[r²SCAN] a-Ga2O3, Ga atom (bonded to 4 O; 2.49 Å from the defect) at interstitial H (charge -1; as H on metal; nearest metals Ga at 1.6 Å, Ga at 2.5 Å, Ga at 3.0 Å, Ga at 3.2 Å and Ga at 3.3 Å) (remark: not checked against measurements; a learned potential made the glass; usually not the lowest form at this charge; includes a lasting rearrangement of the glass; without the cell's charged background, about 0.2 eV higher per unit of positive charge; with the core hole its sign may differ): Ga 1s binding energy shift without final-state effects, relative to the Ga average in the defect-free film = -0.13 eV, initial-state contribution to the Ga 1s binding energy shift, referenced to the same atom with no defect present = 0.01 eV